DFT results

Q: What does DD-r2SCAN give for the F<sub>O</sub>–Vac<sub>Si</sub> center in alpha-quartz silica (lowest formation energy configuration for each q) (remark: depends on the cell's size; not checked against measurements)?
A: The pressure coefficient of the (0/-1) transition level relative to the valence band maximum is -9 meV/GPa and the d[E<sub>C</sub> − ε(0/-1)]/dP is 138 meV/GPa.